r2SCAN on r2SCAN+rVV10 geometries gives a substrate-free HfO2 film with a thickness of 10 cation layers, cut parallel to the (011) plane of the polar Pca21 crystal (polar axis: c, adsorbates: none) (remark: not checked against measurements; it may have no barrier to the lower form; only metastable) an electron potential energy in vacuum outside the positive polar surface minus that outside the negative one of -2.93 eV. PBEsol on r2SCAN+rVV10 geometries gives a free-standing (111) film of 8 cation layers cut from polar orthorhombic (Pca21) Hf0.5Zr0.5O2 (polar axis c, Hf and Zr in alternate planes, with 1 × (OH⁻ added on the positive face and H⁺ added on the negative face) per 45 Å² cell) (remark: not checked against measurements; sensitive to the arrangement of H) an electron potential energy in vacuum outside the positive polar surface minus that outside the negative one of 0.72 eV. r2SCAN+rVV10 predicts that a free-standing (111) film of 5 cation layers cut from polar orthorhombic (Pca21) ZrO2 (polar axis c, with 1 × (F⁻ added on the positive face and H⁺ added on the negative face) per 46 Å² cell) (remark: not checked against measurements; sensitive to the arrangement of H) has an electron potential energy in vacuum outside the positive polar surface minus that outside the negative one of 1.13 eV and an IP − IP_bare (each from the bulk valence band edge and averaged over both faces) of -0.42 eV. LDA on r2SCAN+rVV10 geometries predicts that the 6-cation-layer free-standing (0001) slab of hexagonal wurtzite AlN (P63mc) ((2×2) surface cell of 33 Å², F⁻ added to the positive face and H⁺ to the negative face, 2 of each) (remark: not checked against measurements; sensitive to the arrangement of H) has an electron potential energy in vacuum outside the positive polar surface minus that outside the negative one of 0.71 eV. PBEsol on r2SCAN+rVV10 geometries predicts that a free-standing (0001) film of 6 cation layers cut from wurtzite (P63mc) GaN (2×2 cell, with 3 × (Cl⁻ added on the positive face and H⁺ added on the negative face) per 35 Å² cell) (remark: not checked against measurements; sensitive to the arrangement of H) has an electron potential energy in vacuum outside the positive polar surface minus that outside the negative one of 3.58 eV.